Calculated properties

When the (Hf(Al) + Zn(Al)) complex in wurtzite AlN (charge -1, spin 1/2, about Cs symmetry, nucleus: N with 3 Al at 1.87 to 1.89 Å and 1 Hf at 2.13 Å, 2.13 Å from the atom with the most spin) is calculated with r2SCAN on HSE06 geometries (remark: rough, as it's sensitive to the k-mesh; in a test radical the isotropic part was over 25% off the all-electron value), the ¹⁴N isotropic hyperfine coupling constant is 8.09 MHz and the ¹⁴N anisotropic hyperfine constant b (A∥ = a + 2b) is 1.33 MHz.

We ran G0W0 from r2SCAN + r2SCAN relaxation energies on Ru on Si's site in Si2CN4 (Aea2) (remark: less sure for a partly filled d or f shell; a charge may not be stable; the carriers may be the host's own; the host's gap may be too narrow; a doubtful quasiparticle; not converged with the cell's size; not checked against measurements) and found that its (2+/+) defect level above the top of the valence band is 0.41 eV.

We ran HSE06 hybrid DFT on C substituting for O, with H added, near the a-SiO2/a-InGaZnO4 interface (2.2 angstroms inside the InGaZnO4 (amorphous) from interface 2) (remark: one site in one model; one charge is only metastable; the glass itself may hold the carrier; the passivant doesn't stay bonded at the defect; includes a wider rearrangement of the stack; an unsure charge correction; this method missed its lab check) and found that its (+7/+5) charge transition level above the VBM of amorphous InGaZnO4 is 3.33 eV and its (+7/-1) charge transition level above the VBM of amorphous InGaZnO4 is 2.91 eV.

When the 8-formula-unit perovskite BaZrO3 cell containing 1 Mg and 1 W in place of Zr atoms (lowest-energy arrangement found, stress-free, space group C2/m, pseudocubic axes with a ≤ b ≤ c, single domain at 0 K, clamped strain) is calculated with r2SCAN+rVV10 with PBEsol's Born charges and ε∞ (remark: this method missed its lab check; its symmetry isn't settled), the average static dielectric constant is 86.9, the static relative permittivity along the a axis is 108, the ε_b(0) is 108 and the c-axis static κ is 44.0.

We ran r2SCAN meta-GGA on Ru (Fm-3m) (in tension along [211], other stresses relaxed) (remark: past the first instability in r2SCAN) and found that its transverse strain along [01-1] at 7.5% tensile strain is -1.9 %, its transverse strain along [01-1] at 10% tensile strain is -2.4 %, its transverse strain along [01-1] at 12.5% tensile strain is -2.8 %, its transverse strain along [01-1] at 15% tensile strain is -3.2 %, its transverse strain along [01-1] at 17.5% tensile strain is -3.5 % and its transverse strain along [01-1] at 19% tensile strain is -3.7 %.

When the reaction SiH3CH3* → CH3* + SiH3* on Si-terminated CoSi2(111) precovered with 6.3 CH2CHCH2 per nm² (simulation cell of 1.12 nm² in the surface plane) is calculated with rev-vdW-DF2 (remark: this method missed its lab check on clean surfaces' barriers; the surface itself rearranges; the barrier may be too high, as the path starts above the reactants' lowest state; a structure isn't fully relaxed; the layer rearranges into a higher form than its reference, and a lower one may exist; the search may have missed a lower arrangement of the layer; the barrier may be too low, as DFT didn't follow the whole path), the transition-state energy relative to the adsorbed reactant is 3.31 eV.

When a substrate-free layer, 0.84 nm thick, parallel to the (100) plane of AlCu3 (Pmmn) (a shorter than b, 4 atomic layers, 300 K, current along [001]) is calculated with RPBE on rescaled r2SCAN geometries (remark: not checked against measurements), the G_ball/W (ΔE_F = -0.2 eV) is 9.53 G₀/nm, the G_ball/W (ΔE_F = -0.1 eV) is 9.45 G₀/nm, the G_ball/W (ΔE_F = +0.1 eV) is 10.2 G₀/nm and the G_ball/W (ΔE_F = +0.2 eV) is 9.87 G₀/nm.

When C on O's site next to Si on Hf's site in HfO2 (Pca21) (charge -1, spin 1/2, on the O site with 4 Hf at a mean 2.18 Å, about C1 symmetry, nucleus: O with 3 Hf at 2.03 to 2.10 Å, 2.48 Å from the atom with the most spin) is calculated with r2SCAN on HSE06 geometries (remark: this charge is never the stable one; the electron may be partly the host's own; in a test radical the isotropic part was over 25% off the all-electron value), the Fermi contact hyperfine coupling a_iso of ¹⁷O is -45.3 MHz and the axial component of the ¹⁷O hyperfine tensor, (A∥ − A_iso)/2 is -10.3 MHz.

We ran r2SCAN meta-GGA on an In atom (with a share of the trapped electrons; neighbours O at 2.17, 2.20, 2.23 and 2.44 Å; nearest metal In at 2.83 Å; 1.68 Å from the defect) at an O vacancy (charge 0; the missing O was bonded to 2 In and 1 Ga; nearest metals In at 1.7 Å, In at 1.9 Å, Ga at 2.0 Å, In at 3.6 Å and In at 3.8 Å) in amorphous In-Ga-O with In:Ga = 2:1 (remark: not checked against measurements; a learned potential made the glass; with the core hole its sign may differ) and found that its initial-state indium 1s core-electron binding energy minus its mean value in the film without defects is 0.30 eV and its initial-state ΔBE(In 1s) vs. the same atom without the defect is 0.24 eV.

When the CHCHCCHC* fragmentation step giving CHCCHC* + CH* on an Ir(100) slab is calculated with harmonic transition-state theory on RPBE//rev-vdW-DF2, the log₁₀ of the forward rate constant k_f (s⁻¹) at 200 °C is 0.6, the log₁₀ of the forward rate constant k_f (s⁻¹) at 300 °C is 2.8, the log₁₀ of the forward rate constant k_f (s⁻¹) at 400 °C is 4.4 and the common logarithm of the rate constant of the back reaction in s⁻¹ per site, at 300 °C and unit coverages is -1.9.

We ran r2SCAN meta-GGA on Ni-site W at the Σ11 symmetric tilt grain boundary with (113) boundary plane and [1-10] tilt axis in fluorite NiSi2 (one solute per 0.72 nm² of boundary area) (remark: not checked against measurements) and found that its lowest segregation energy, referenced to a substitutional site in bulk NiSi2 (negative values favour segregation) is -0.73 eV.

When the Li(Sb) defect in antimonselite (Sb2Se3) (4c Wyckoff site, 6 Se neighbors at an average of 2.95 Å, chemical potentials referenced to the elemental phases (Δμ_i = 0)) is calculated with HSE06 hybrid DFT (remark: not checked against measurements), the formation energy ΔE_f with the Fermi level at the center of the bandgap is -1.30 eV, the stable charge state q at midgap E_F is -2 e, the defect formation energy at the valence band maximum (q = 0) is -0.75 eV and the defect formation energy at the valence band maximum (q = -2) is 0.14 eV.

We ran ωB97X-D3(BJ) on the transition state of the gas-phase protolysis AlH(CH3O)(CH3) + CH3OH → AlH(CH3O)2 + CH4 (singlet path) and found that its abs(ν_imag) is 1308 cm⁻¹, its Al–H bond length (additional bond between the reactants) is 1.80 Å, its Mayer bond index of the additional Al–H bond joining the two reactants is 0.15 and its total Hirshfeld charge of the reactant 1 fragment is -0.04 e.

We ran RPBE//r2SCAN+rVV10 on the reaction Hf(HCOO)3* + F* → HfF(HCOO)3(g) at the added Hf atom (originally bonded to 6 F) on HfF4 (100) with one HfF4 unit added (lateral cell area of 1.52 nm²) (remark: not checked against measurements) and found that its desorption energy (E_des) of the etch product is 0.69 eV.

When diffusion of P along the fcc Rh Σ5 (210)[001] symmetric tilt GB is calculated with DFT (PBEsol) (remark: the same calculation in r2SCAN missed its lab check), the E_m of the substitutional P–Rh vacancy pair along [001] is 1.17 eV, the E_m of the substitutional P–Rh vacancy pair along [1-20] is 1.62 eV, the barrier to phosphorus migration by an interstitial or interstitialcy mechanism along [001] is 1.52 eV and the barrier to phosphorus migration by an interstitial or interstitialcy mechanism along [1-20] is 1.95 eV.

When the reaction O-H* + Si2Cl6 → O-Si(SiCl3)Cl2* + HCl (first ligand exchange; SiCl3 = trichlorosilyl) on hydroxylated m-ZrO2(-111) (4.5 bridging OH nm⁻²) (periodic cell with a 1.33 nm² cross section) is calculated with HSE06-D3(BJ)//r2SCAN+rVV10 (remark: r2SCAN+rVV10 missed its lab check on barriers; a higher saddle may lie on the way; the saddle covers only part of the step), the E_act (adsorbed reactants → TS) is 0.92 eV, the ΔE‡ relative to separated reactants is -2.05 eV and the maximum rise in energy from any state to a later one on the full reaction and desorption profile is 1.60 eV.

When the (Cl(O) + F(O)) complex in α-Al2O3 (R-3c) (charge +1, spin 1/2, about C1 symmetry, nucleus: Cl with 4 Al at 2.17 to 2.30 Å, part of the defect, 3.86 Å from the atom with the most spin) is calculated with DD-PBE0 on HSE06 geometries (remark: this charge is never the stable one), the ³⁵Cl quadrupole coupling constant is 15.4 MHz and the net spin within the atom's Voronoi cell is 0.023 electrons.

When an O atom (of a hydroxyl; neighbours Zn at 1.93 Å (which has 4 O), Ga at 1.94 Å (6 O); H at 0.973 Å; 0.97 Å from the defect) at interstitial H (charge -1; as a hydroxyl; nearest metals Zn at 2.3 Å, Ga at 2.4 Å, Zn at 2.9 Å, Ga at 2.9 Å and Ga at 3.1 Å) in amorphous Ga-Zn-O with Ga:Zn = 2:1 is calculated with r2SCAN meta-GGA (remark: such values missed their lab check; a learned potential made the glass; metals trap two of the electrons; includes a lasting rearrangement of the glass; the sign means little, as η is near 1), the oxygen-17 quadrupolar coupling C_Q is 6.11 MHz and the quadrupolar asymmetry parameter η_Q is 0.97.

When the reaction Mn(CF3)(CO)4(g) → Mn(CF3)(CO)3(g) + CO(g) is calculated with PBE0-D3(BJ)//ωB97X-D3(BJ) (remark: not checked against measurements), the bond dissociation energy (BDE) at 0 K is 1.54 eV.

When a C atom (bonded to O and 2 C; one of 2 alike) of intact adsorbed acetylacetone (enol) on bare Cu2O(111) (coverage 0.81 per nm²) is calculated with r2SCAN on r2SCAN+rVV10 geometries (remark: another termination may be more stable; the surface is metastable, as it has a lower form; includes a rearrangement of the slab; less sure, as electrons probably drifted into a level that the hole pulls down), the q_Bader(C) with the core hole (hole charge included) is -0.36 e and the change in adsorbate Bader electron population from the ground state to the core-hole state (overestimates electron transfer) is 0.63.

We ran transition-state theory on HSE06-D3(BJ)//r2SCAN+rVV10 on the reaction Fe(CO)5 → Fe(CO)4* + CO (neutral ligand's displacement) on β-Si3N4(0001) with 6.0 NH2 and 6.0 NH per nm² (1.50 nm² cell) (remark: not checked against measurements) and found that its log10 of the reaction rate per free site in s⁻¹ from the gas at 1 Torr and 100 °C is -14.2, its log10 of the reaction rate per free site in s⁻¹ from the gas at 1 Torr and 200 °C is -10.9, its log10 of the reaction rate per free site in s⁻¹ from the gas at 1 Torr and 300 °C is -8.7, its log10 of the reaction rate per free site in s⁻¹ from the gas at 1 Torr and 400 °C is -7.1, its log10 of the rate constant in s⁻¹ from the adsorbed state at 100 °C is -8.1 and its log10 of the rate constant in s⁻¹ from the adsorbed state at 200 °C is -3.6.

When the reaction C2H2(g) → C2H2* (addition to dangling bonds; one C atom bonds to each site) at two top atoms that face each other across a trough (bare Ge and bare Ge) on Ge(110) surface with its remaining dangling bonds terminated by H (1.36 nm² slab cell) is calculated with r2SCAN+rVV10, the zero-point vibrational contribution to ΔE_ads in the pre-reaction state is 0.03 eV and the difference in zero-point energy between the product and the separated reactants (product minus reactants) is 0.13 eV.

We ran rev-vdW-DF2//r2SCAN+rVV10 on the reaction OMe* + H* → MeOH (ligand's removal by adsorbed hydrogen; following MeOH → OMe* + H*) on clean Co(0001) (0.84 nm² slab cell) (remark: not checked against measurements) and found that its energy change of reaction, final state = separated products is 1.31 eV, its reaction energy to the adsorbed products, before desorption is 0.75 eV and its energy required to desorb the gaseous product is 0.56 eV.

When the reaction Si-CH3 + H2S → Si-SH + CH4 of one molecule with one Si-CH3 bond in hydrogenated a-SiC containing 42 atom % H (Si40C44H60 supercell) (one representative 1.88 Å Si–C bond, attacked Si bonded to 4 C, leaving C bonded to 3 H and 1 Si at 106°, 108° and 120° to the bond, before the molecule arrives) is calculated with r2SCAN+rVV10 (remark: the glass is a bond-switching model), the net atomic charge on the attacked Si (Bader) is 2.78 e and the Bader charge on the leaving C atom is -0.73 e.

We ran r2SCAN on r2SCAN+rVV10 geometries on a Cl atom (in Cl3Ti; bonded to Ti) of the adsorbed product of the step TiCl4 → TiCl3* + Cl* on W(110) slab with a p(2×1) array of O adatoms in threefold-coordinated hollows (½ monolayer) (adsorbed at a surface density of 0.88 × 10¹⁴ per cm²) (remark: the product may have lower forms) and found that its Bader charge on Cl in the ground state is -0.57 e, its q_Bader(Cl) with the core hole (hole charge included) is 0.03 e and its change in adsorbate Bader electron population from the ground state to the core-hole state (overestimates electron transfer) is 0.74.

When interstitial H (charge 0; as H on metal; nearest metals Zn at 2.0 Å, Ga at 2.5 Å, Zn at 2.6 Å, Ga at 2.8 Å and Ga at 3.2 Å) in amorphous InGaZnO4 is calculated with HSE06 hybrid DFT (remark: not checked against measurements; a learned potential made the glass; the structure isn't a minimum in HSE06), the E(q) − ½[E(q−1) + E(q+1)], positive when this form is never stable, hydride only at -1 is 2.28 eV.

We ran r2SCAN meta-GGA on an In atom (bonded to 6 O at 2.15 to 2.27 Å) in amorphous indium gallium zinc oxide with an atomic ratio of In:Ga:Zn = 3:1:1 (pristine structure from quench run 5) (remark: such values missed their lab check, which had only other elements; a learned potential made the glass) and found that its quadrupole coupling constant C_Q of ¹¹⁵In is 203 MHz and its quadrupolar asymmetry parameter η_Q is 0.38.

We ran HSE06 on r2SCAN geometries on a Zn atom (bonded to 4 O; 3.88 Å from the defect) at an O vacancy holding one H (charge -1; as H on metal; the missing O was bonded to 3 In and 1 Ga; nearest metals Ga at 1.8 Å, In at 2.2 Å, In at 2.4 Å, In at 2.5 Å and Ga at 3.4 Å) in amorphous In-Ga-Zn oxide (In:Ga:Zn = 2:1:2) (remark: such values missed their lab check; a learned potential made the glass; it may ionize in a larger cell; metals trap two of the electrons, and in HSE06 such forms are almost never as stable as charge +1) and found that its ⁶⁷Zn NMR quadrupolar coupling parameter C_Q is 24.1 MHz.

When an In atom (bonded to 5 O; to 6 O without the defect; 3.68 Å from the defect) at interstitial H (charge -1; as H on metal; nearest metals In at 1.9 Å, In at 2.0 Å, In at 2.9 Å, In at 3.1 Å and In at 3.3 Å) in amorphous In-Zn-O with In:Zn = 5:1 is calculated with HSE06 on r2SCAN geometries (remark: such values missed their lab check, which had only other elements; a learned potential made the glass; usually not the lowest form at this charge; includes a lasting rearrangement of the glass), the quadrupole coupling constant C_Q of ¹¹⁵In is 371 MHz.

When the (N(i) + V(Lu)) complex in LuAl3 (Pm-3m) is calculated with LAK + defect scattering theory (remark: not checked against measurements), the residual resistivity per atomic percent in the dilute limit is 23.9 μΩ cm per at.%.

We ran r2SCAN meta-GGA on the Sc(Ag) defect in Ag (Fm-3m) and found that its QTAIM atomic charge q(Sc) is 1.62 e, its Sc site moment, m(Sc) is 0 Bohr magnetons, its Ω_rel is 3.2 Å^3 and its shortest Sc-Ag interatomic distance is 2.92 Å.

When a vanadium-on-Si substitution in sinoite (Si2N2O) (charge 0, spin 1/2, about C1 symmetry, nucleus: Si with 1 O at 1.62 Å and 3 N at 1.70 to 1.73 Å, 3.01 Å from the atom with the most spin) is calculated with r2SCAN on HSE06 geometries, the net spin within the atom's Voronoi cell is 0.004 electrons.